Formula  Space group  System  Functional  Remark  Result
PtAuB2  No. 22  -  DFT-HSE06  -  near-Fermi-level density of states (DOS, window half-width ≈ 0.4 eV) 0.231 states/eV per atom
L21 TiCo2Al  -  hafnium incorporated on the cobalt sublattice, 1 in 16  r2SCAN+rVV10  doubtful  near-Fermi-level density of states (DOS, window half-width ≈ 0.4 eV) 0.363 states/eV per atom; DOS spin polarization near EF 65.55 %; total magnetization of the cell 9 Bohr magnetons; maximum site-projected spin moment 1.147 Bohr magnetons
TaRh2Zn  No. 139  copper incorporated on the rhodium sublattice, 1 in 16  DFT-r2SCAN  -  near-Fermi-level density of states (DOS, window half-width ≈ 0.4 eV) 0.366 states/eV per atom
Mg3Rh3In  No. 166  -  HSE12  -  near-Fermi-level density of states (DOS, window half-width ≈ 0.4 eV) 0.200 states/eV per atom
MoW6Al  No. 12  -  DFT-HSE06  -  near-Fermi-level density of states (DOS, window half-width ≈ 0.4 eV) 0.409 states/eV per atom
FeCoAs  No. 189  nickel incorporated on the iron sublattice, 1 in 9  DFT-PBEsol  -  near-Fermi-level density of states (DOS, window half-width ≈ 0.4 eV) 0.844 states/eV per atom; DOS spin polarization near EF -59.20 %; total magnetization of the cell 17.23 Bohr magnetons; maximum site-projected spin moment 2.034 Bohr magnetons
NbPd2  No. 71  cadmium incorporated on the palladium sublattice, 1 in 18  rev-vdW-DF2  -  near-Fermi-level density of states (DOS, window half-width ≈ 0.4 eV) 0.606 states/eV per atom
PtPd2Cu9  P4/mmm  neutral Cu vacancy (site 4 of 4), 48-atom cell  BEEF-vdW  -  near-Fermi-level density of states (DOS, window half-width ≈ 0.4 eV) 0.381 states/eV per atom